Computed values

At the r²SCAN level, an O atom (bonded to 1 In and 3 Zn; 3.50 Å from the defect) at interstitial H (charge +1; as a hydroxyl; nearest metals Zn at 2.4 Å, Zn at 2.5 Å, Zn at 2.5 Å, In at 2.7 Å and Ga at 2.9 Å) in amorphous InGaZnO₄ (remark: such values missed their lab check; a learned potential made the glass) shows an electric quadrupole coupling constant C_Q of the O-17 nucleus of -2.31 MHz and an asymmetry ηQ of the quadrupole coupling tensor of 0.42.
At the LAK on r2SCAN geometries level, an O atom (bonded to 3 In and 1 Zn at 1.98 to 2.33 Å) in indium zinc oxide (amorphous, 1 In per 1 Zn) (no defects, quench #3) (remark: such values missed their lab check; a learned potential made the glass) shows an electric quadrupole coupling constant C_Q of the O-17 nucleus of 2.90 MHz.
At the r²SCAN level, an O atom (bonded to 3 Ga at 1.87 to 1.99 Å) in amorphous Ga₂O₃ (no defects, quench #1) (remark: such values missed their lab check; a learned potential made the glass; the sign means little, as η is near 1) shows an electric quadrupole coupling constant C_Q of the O-17 nucleus of -3.08 MHz and an asymmetry ηQ of the quadrupole coupling tensor of 0.98.
According to HSE06 on r2SCAN geometries, an O atom (bonded to 2 In and 1 Ga; 3.73 Å from the defect) at an O vacancy holding one H (charge -1; as H on metal; the missing O was bonded to 3 In and 1 Ga; nearest metals Ga at 1.7 Å, In at 1.8 Å, In at 2.5 Å, Ga at 3.6 Å and Ga at 3.7 Å) in indium gallium oxide (amorphous, 1 In per 1 Ga) (remark: such values missed their lab check; a learned potential made the glass; metals trap two of the electrons, and in HSE06 such forms are almost never as stable as charge +1) has an electric quadrupole coupling constant C_Q of the O-17 nucleus of 3.93 MHz.
According to r2SCAN with semicore states, an O atom (bonded to 1 In and 2 Ga at 1.86 to 2.35 Å) in amorphous 2:1:2 indium-gallium-zinc oxide (no defects, quench #2) (remark: such values missed their lab check; a learned potential made the glass) has an electric quadrupole coupling constant C_Q of the O-17 nucleus of -2.84 MHz.
According to LAK on r2SCAN geometries, an O atom (bonded to 2 Ga and 1 Zn; 2.91 Å from the defect) at an O vacancy holding one H (charge -1; as H on metal; the missing O was bonded to 2 Ga and 1 Zn; nearest metals Ga at 1.9 Å, Zn at 1.9 Å, Ga at 2.4 Å, Zn at 3.2 Å and Ga at 3.3 Å) in gallium zinc oxide (amorphous, 1 Ga per 1 Zn) (remark: such values missed their lab check; a learned potential made the glass; metals trap two of the electrons, and in HSE06 such forms are almost never as stable as charge +1) has an electric quadrupole coupling constant C_Q of the O-17 nucleus of 5.50 MHz.
According to r²SCAN, an O atom (bonded to 2 In, 1 Ga and 1 Zn at 1.87 to 2.27 Å) in amorphous 1:3:6 indium-gallium-zinc oxide (no defects, quench #1) (remark: such values missed their lab check; a learned potential made the glass) has an electric quadrupole coupling constant C_Q of the O-17 nucleus of 5.38 MHz and an asymmetry ηQ of the quadrupole coupling tensor of 0.18.
According to HSE06 on r2SCAN geometries, an O atom (bonded to 4 Zn; 3.19 Å from the defect) at an O vacancy (charge +2; the missing O was bonded to 4 Zn; nearest metals Zn at 1.9 Å, Zn at 2.0 Å, Zn at 2.1 Å, Zn at 2.5 Å and Zn at 2.9 Å) in indium zinc oxide (amorphous, 1 In per 5 Zn) (remark: such values missed their lab check; a learned potential made the glass) has an electric quadrupole coupling constant C_Q of the O-17 nucleus of -3.24 MHz.
At the r²SCAN level, an O atom (bonded to 1 Ga and 2 Zn; 3.18 Å from the defect) at an O vacancy holding one H (charge -1; as H on metal; the missing O was bonded to 1 Ga and 3 Zn; nearest metals Zn at 1.4 Å, Zn at 1.9 Å, Zn at 2.0 Å, Ga at 2.3 Å and Zn at 3.3 Å) in gallium zinc oxide (amorphous, 1 Ga per 5 Zn) (remark: such values missed their lab check; a learned potential made the glass; it may ionize in a larger cell; metals trap two of the electrons, and in HSE06 such forms are almost never as stable as charge +1) shows an electric quadrupole coupling constant C_Q of the O-17 nucleus of 5.52 MHz and an asymmetry ηQ of the quadrupole coupling tensor of 0.47.
At the r2SCAN with semicore states level, an O atom (bonded to 3 In and 1 Ga at 1.90 to 2.38 Å) in amorphous In-Ga-Zn oxide (In:Ga:Zn = 3:1:2) (defect-free, quenched sample 2) (remark: such values missed their lab check; a learned potential made the glass; the sign means little, as η is near 1) shows an electric quadrupole coupling constant C_Q of the O-17 nucleus of -3.24 MHz.
According to HSE06 on r2SCAN geometries, an O atom (neighbours Ga at 1.83 Å (which has 4 O), Zn at 2.11 Å (5 O), In at 2.18 Å (5 O), In at 2.32 Å (5 O); 3.04 Å from the defect) at an O vacancy holding one H (charge -1; as H on metal; the missing O was bonded to 2 In and 1 Zn; nearest metals In at 1.7 Å, In at 2.1 Å, Zn at 2.1 Å, In at 3.4 Å and In at 3.5 Å) in amorphous 4:2:3 indium-gallium-zinc oxide (remark: such values missed their lab check; a learned potential made the glass; metals trap two of the electrons, and in HSE06 such forms are almost never as stable as charge +1) has an electric quadrupole coupling constant C_Q of the O-17 nucleus of 3.43 MHz and an asymmetry ηQ of the quadrupole coupling tensor of 0.46.
At the LAK on r2SCAN geometries level, an O atom (of a hydroxyl; neighbours Zn at 1.97 Å (which has 4 O), Ga at 2.18 Å (5 O), In at 2.26 Å (6 O); H at 1.009 Å; 1.01 Å from the defect) at interstitial H (charge -1; as a hydroxyl; nearest metals Ga at 2.4 Å, Zn at 2.5 Å, Zn at 2.5 Å, In at 2.5 Å and Zn at 2.6 Å) in amorphous 2:1:3 indium-gallium-zinc oxide (remark: such values missed their lab check; a learned potential made the glass; it may ionize in a larger cell; metals trap two of the electrons, and in HSE06 such forms are almost never as stable as charge +1; includes a lasting rearrangement of the glass) shows an electric quadrupole coupling constant C_Q of the O-17 nucleus of -3.98 MHz and an asymmetry ηQ of the quadrupole coupling tensor of 0.48.
At the HSE06 on r2SCAN geometries level, an O atom (bonded to 1 In, 1 Ga and 2 Zn; 3.88 Å from the defect) at an O vacancy (charge 0; the missing O was bonded to 4 In; nearest metals In at 1.9 Å, In at 2.2 Å, In at 2.6 Å, In at 2.7 Å and Zn at 3.2 Å) in amorphous 2:1:1 indium-gallium-zinc oxide (remark: such values missed their lab check; a learned potential made the glass; the sign means little, as η is near 1) shows an electric quadrupole coupling constant C_Q of the O-17 nucleus of -2.99 MHz.
At the r²SCAN level, an O atom (bonded to 2 In and 1 Ga; to 3 In and 1 Ga without the defect; 1.75 Å from the defect) at an O vacancy (charge +2; the missing O was bonded to 1 In and 2 Ga; nearest metals Ga at 2.2 Å, In at 2.3 Å, Ga at 2.4 Å, Ga at 3.4 Å and Zn at 3.5 Å) in amorphous 2:3:1 indium-gallium-zinc oxide (remark: such values missed their lab check; a learned potential made the glass) shows an electric quadrupole coupling constant C_Q of the O-17 nucleus of 5.23 MHz and an asymmetry ηQ of the quadrupole coupling tensor of 0.72.
At the HSE06 on r2SCAN geometries level, an O atom (bonded to 4 In at 2.12 to 2.26 Å) in amorphous In-Ga-Zn oxide (In:Ga:Zn = 2:2:1) (defect-free, quenched sample 2) (remark: such values missed their lab check; a learned potential made the glass) shows an electric quadrupole coupling constant C_Q of the O-17 nucleus of -3.16 MHz.
According to LAK on r2SCAN geometries, an O atom (bonded to 2 In and 2 Zn at 1.92 to 2.34 Å) in amorphous 5:1:3 indium-gallium-zinc oxide (no defects, quench #1) (remark: such values missed their lab check; a learned potential made the glass) has an electric quadrupole coupling constant C_Q of the O-17 nucleus of -3.02 MHz.
According to r²SCAN, an O atom (bonded to 2 Ga and 2 Zn; 2.77 Å from the defect) at an O vacancy holding one H (charge -1; as H on metal; the missing O was bonded to 1 In and 2 Ga; nearest metals Ga at 1.8 Å, Ga at 2.0 Å, Ga at 2.8 Å, In at 3.0 Å and Zn at 3.3 Å) in amorphous 1:3:2 indium-gallium-zinc oxide (remark: such values missed their lab check; a learned potential made the glass; metals trap two of the electrons, and in HSE06 such forms are almost never as stable as charge +1; includes a lasting rearrangement of the glass) has an electric quadrupole coupling constant C_Q of the O-17 nucleus of 3.47 MHz and an asymmetry ηQ of the quadrupole coupling tensor of 0.51.
At the LAK on r2SCAN geometries level, an O atom (bonded to 1 In and 2 Ga; to 1 In and 3 Ga without the defect; 3.74 Å from the defect) at interstitial H (charge -1; as a hydroxyl; nearest metals Ga at 2.4 Å, Ga at 2.4 Å, Ga at 2.4 Å, Ga at 2.5 Å and Ga at 2.8 Å) in amorphous In-Ga-Zn oxide (In:Ga:Zn = 1:4:1) (remark: such values missed their lab check; a learned potential made the glass; it may ionize in a larger cell; metals trap two of the electrons, and in HSE06 such forms are almost never as stable as charge +1) shows an electric quadrupole coupling constant C_Q of the O-17 nucleus of 4.08 MHz.
At the r²SCAN level, an O atom (bonded to 2 In and 2 Zn at 2.01 to 2.59 Å) in amorphous 5:1:6 indium-gallium-zinc oxide (no defects, quench #2) (remark: such values missed their lab check; a learned potential made the glass) shows an electric quadrupole coupling constant C_Q of the O-17 nucleus of 2.89 MHz and an asymmetry ηQ of the quadrupole coupling tensor of 0.68.
At the HSE06 on r2SCAN geometries level, an O atom (bonded to 2 In and 1 Ga at 1.83 to 2.15 Å) in amorphous 1:1:4 indium-gallium-zinc oxide (no defects, quench #2) (remark: such values missed their lab check; a learned potential made the glass) shows an electric quadrupole coupling constant C_Q of the O-17 nucleus of 4.44 MHz.
According to LAK on r2SCAN geometries, an O atom (bonded to 2 In and 2 Ga at 1.86 to 2.29 Å) in amorphous 4:1:1 indium-gallium-zinc oxide (no defects, quench #1) (remark: such values missed their lab check; a learned potential made the glass) has an electric quadrupole coupling constant C_Q of the O-17 nucleus of -2.36 MHz.
At the LAK on r2SCAN geometries level, an O atom (bonded to 3 In and 1 Zn; 2.84 Å from the defect) at interstitial H (charge +1; as a hydroxyl; nearest metals Zn at 2.3 Å, Zn at 2.4 Å, In at 2.4 Å, Zn at 2.4 Å and In at 2.8 Å) in indium zinc oxide (amorphous, 1 In per 2 Zn) (remark: such values missed their lab check; a learned potential made the glass) shows an electric quadrupole coupling constant C_Q of the O-17 nucleus of 2.38 MHz.
According to r²SCAN, an O atom (bonded to 1 In and 3 Zn at 1.96 to 2.13 Å) (the higher in coupling of 2 such) in indium zinc oxide (amorphous, 1 In per 3 Zn) (no defects, quench #4) (remark: such values missed their lab check; a learned potential made the glass) has an electric quadrupole coupling constant C_Q of the O-17 nucleus of 2.74 MHz and an asymmetry ηQ of the quadrupole coupling tensor of 0.27.